3C-silicon carbide, Br hopping between interstitial positions, q = +1; r2SCAN meta-GGA (remark: r2SCAN's barrier changed by -0.31 eV from the smaller supercell to the larger, so it may not be converged in the cell's size; In r2SCAN a form with the displaced host atom further from the guest, or the host further rearranged, lies up to 0.4 eV below the lowest compact form); 3D migration energy barrier E_m 1.43 eV